With GGA-PBEsol, we obtain for tetragonal La4ZrN5 in I4/m a volume of 16.5 Å³/atom.
Calculations on Zr5SSe9 in P3m1 (-1% biaxial strain in the (0001) plane) with HSEsol yield a calculated band gap of 0.76 eV.